cubic AlRu (Pm-3m, #221), one O atom captured by the Ru monovacancy, O coordinated by 2 Al and 3 Ru | r²SCAN | O LVM energy (lowest of 3 modes, fixed host) 43 meV | second-lowest of the three local vibrational mode energies of O (host atoms fixed) 48 meV | highest of the three localised-mode energies of oxygen (frozen host) 88 meV